Simulation summary

GeSi3O8 [Cmmm] (+0.5% biaxial strain in the (001) plane) was studied in GLLB-SC, where its theoretical minimum direct energy gap equals 6.348 eV.